DFT results

Within r2SCAN meta-GGA, a defect pair of an O substitutional on Se and an O substitutional on Se (O_Se–O_Se) in 2H-tungsten diselenide (2H polytype, at the measured lattice, charge 0, D3h symmetry, atom: one of the defect's two O, with 3 W and 1 O as neighbours) is found to have a highest single-atom vibrational wavenumber with all other atoms frozen of 582 cm-1, a single-atom vibrational frequency along the axis of intermediate stiffness with all other atoms frozen of 462 cm-1 and a lowest principal Einstein frequency of the atom with the rest of the lattice held fixed of 460 cm-1.

Within r2SCAN ΔSCF on r2SCAN+rVV10 geometries, a C atom (bonded to H, 2 C and Hf) of intact adsorbed HfCp(NMe2)3 on bare CoSi2(111), ending in a Si-Co-Si trilayer (coverage 0.91 per nm²) (remark: its lab check passed, but had no case like this; partly dissociated, with a bond stretched by over 18%; the hole is probably overscreened in this small cell; a charge-transfer final state, so the main line may lie higher) is found to have a C 1s BE (vs. E_F, one-point calibration to experiment) of 284.05 eV.